Simulation summary

## cubic Rh (rhodium) [No. 225], cleavage fracture on a (111) plane decorated with W_Rh substitutional defects, 4.0 W per nm² or 1 per 4 primitive cells of the plane, neutral cell, cut between atomic planes 2.19 Å apart
PBEsol on rescaled r2SCAN geometries results
remark: not checked against measurements; may be of another magnetic state
change in the rigid work of separation per W atom (from the pure crystal's): 0.69 eV
peak traction (in rigid separation, estimated at r2SCAN's peak opening): 40.0 GPa
relative change in the peak traction (from the pure crystal's, estimated at r2SCAN's peak opening): 5.6 %